Crystal, Space group, Theory, Mean electron effective mass [electron masses]
Au2Ga2SeS3, Cm, r2SCAN meta-GGA, 0.75
CsRbKSb, F-43m, HSEsol, 0.15
Ga7NAs6, I-4m2, r²SCAN+SOC, 0.05
Sr2AlO3H, I4mm, r2SCAN meta-GGA, 1.50
Cs2CaI4, I4/mmm, DFT (PBEsol), 0.57
Mg3ZnSe2Te2, R3m, HSE06 hybrid DFT, 0.17
LiSc2O3H, Immm, PBEsol+U, 0.70
CsK3AuCl3, Pm-3m, DFT (PBEsol), 0.60
Li2CoSnS4, I-42m, r²SCAN+rVV10, 0.90
Ge6SSeTe4, P3m1, r²SCAN+rVV10, 0.23
ordered BeSe0.25Te0.75, P-4m2, TASK, 0.36
Ga5Al3Sb4As4, Amm2, r2SCAN meta-GGA, 0.07